Simulation summary

[HISS] titanium aluminium carbide 312 (#194): density of states within about 0.4 eV of the Fermi level = 0.216 states/eV per atom
[optB88-vdW] V4PdPt (#10): density of states within about 0.4 eV of the Fermi level = 1.059 states/eV per atom
[AM05] SiGe3C4 (#6): density of states within about 0.4 eV of the Fermi level = 0.276 states/eV per atom
[OFR2] Mo3SnS7Te (#156), +1% uniaxial strain along [1-100], other dimensions held: density of states within about 0.4 eV of the Fermi level = 0.093 states/eV per atom
[LDA (VWN)] Sc6NiPd2Zn3 (#65): density of states within about 0.4 eV of the Fermi level = 0.748 states/eV per atom
[DFT-PBEsol] PtSn (#198), on the lattice of RhSn: density of states within about 0.4 eV of the Fermi level = 0.373 states/eV per atom
[PBEsol+SOC] TaNbCo4Al6 (#139): density of states within about 0.4 eV of the Fermi level = 0.529 states/eV per atom
[r²SCAN+SOC] Sn4SiGe5 (#160): density of states within about 0.4 eV of the Fermi level = 0.052 states/eV per atom, energy of mixing from Sn2Si3 and Sn2Ge3 in the R3m structure = 2.449 meV/atom
[DFT-PBEsol] MgPt3Se8 (#166): density of states within about 0.4 eV of the Fermi level = 0.447 states/eV per atom
[rMS-RPBEl] In7N3As3Sb (#44), -1.6% uniaxial strain along [001]: density of states within about 0.4 eV of the Fermi level = 0.139 states/eV per atom
[DFT-HSE06] Ti2NbMo3N6 (#146): density of states within about 0.4 eV of the Fermi level = 0.277 states/eV per atom
[GAM] Y4Si3Ge (#8): density of states within about 0.4 eV of the Fermi level = 0.506 states/eV per atom, energy of mixing from YSi and YGe in the Cmcm structure = 18.48 meV/atom
[DFT-PBEsol] Sr2Pd2Mn2Si3Ge (#5): density of states within about 0.4 eV of the Fermi level = 0.634 states/eV per atom, spin polarisation near the Fermi level = 1.00 %, shear modulus (Hill average) = 49.29 GPa, Young's modulus (Hill average) = 123.4 GPa, highest zone-centre vibration of the computed cell = 327.6 cm⁻¹, largest spin moment on one atom = 2.849 μB
[DFT-PBEsol] paramontroseite vanadium(IV) oxide, +2.4% biaxial strain in the (010) plane: density of states within about 0.4 eV of the Fermi level = 0.506 states/eV per atom, spin polarisation near the Fermi level = 86.92 %, largest spin moment on one atom = 0.853 μB, energy relative to the unstrained cell = 7.010 meV/atom, mean in-plane stress, positive in tension = 4.513 GPa
[optPBE-vdW] CuAgHgGeSe3Te (#1): density of states within about 0.4 eV of the Fermi level = 0.213 states/eV per atom
[DFT (LDA)] MgScCuAg3 (#160): density of states within about 0.4 eV of the Fermi level = 0.549 states/eV per atom
[optB88-vdW] CrGe2 (#69): density of states within about 0.4 eV of the Fermi level = 0.396 states/eV per atom
[DFT (LDA)] Al3InNPAs2 (#38): density of states within about 0.4 eV of the Fermi level = 0.168 states/eV per atom
[DFT-HSE06] HfCuGa (P-6m2), on the lattice of HfAuGa (remark: doubtful: it relaxed to a cell whose proportions differ from the given one's by over 8%): density of states within about 0.4 eV of the Fermi level = 0.298 states/eV per atom, highest zone-centre vibration of the computed cell = 195.6 cm⁻¹
[OFR2] CdI2-type zirconium(IV) telluride: density of states within about 0.4 eV of the Fermi level = 0.278 states/eV per atom
[DFT-PBEsol] LaScGa2 (#65) (remark: doubtful: it relaxed to a cell whose proportions differ from the given one's by over 8%): density of states within about 0.4 eV of the Fermi level = 0.625 states/eV per atom
[DFT-HSE06] Ba2EuCaMg2 (#139) (remark: not the ground state): density of states within about 0.4 eV of the Fermi level = 0.896 states/eV per atom, spin polarisation near the Fermi level = -1.03 %, largest spin moment on one atom = 7.109 μB
[DFT (LDA)] MnPtNi2N (#123): density of states within about 0.4 eV of the Fermi level = 1.032 states/eV per atom, largest spin moment on one atom = 2.609 μB
[DFT-r2SCAN] Ag4AuSn (C2): density of states within about 0.4 eV of the Fermi level = 0.252 states/eV per atom, highest zone-centre vibration of the computed cell = 150.1 cm⁻¹, energy of mixing from Au5Sn and Ag5Sn in the R32 structure = -30.67 meV/atom